Simulation summary

## a free-standing (211) film of 5 cation layers cut from antipolar orthorhombic (Pbca) ZrO2, indexed on a 10.1 × 5.3 × 5.1 Å cell, at +3% biaxial strain, bare
r2SCAN+rVV10 results
remark: not checked against measurements
average surface M–O_2c bond length: 2.02 Å
avg. Bader charge of surface O (CN = 2): -1.28 e
average surface M–O_3c bond length: 2.17 Å
avg. Bader charge of surface O (CN = 3): -1.34 e
average surface M–O_4c bond length: 2.23 Å
avg. Bader charge of surface O (CN = 4): -1.36 e

## freestanding (-101)-oriented monoclinic HfO2 (P21/c) thin film with a thickness of 12 cation layers, bare
r2SCAN+rVV10 results
remark: not checked against measurements
average surface M–O_2c bond length: 2.01 Å
avg. Bader charge of surface O (CN = 2): -1.27 e
average surface M–O_3c bond length: 2.11 Å
avg. Bader charge of surface O (CN = 3): -1.30 e

## a free-standing (101) film of 8 cation layers cut from polar orthorhombic (Pca21) Hf0.5Zr0.5O2, polar axis c, Hf and Zr in alternate planes, bare
r2SCAN+rVV10 results
remark: not checked against measurements
⟨M–O⟩ bond length of 2-coordinated O at the negative polar (P⁻) termination: 1.99 Å
average net Bader charge of O with 2 cation neighbors at the P− surface: -1.24 e
⟨M–O⟩ bond length of 3-coordinated O at the negative polar (P⁻) termination: 2.14 Å
average net Bader charge of O with 3 cation neighbors at the P− surface: -1.31 e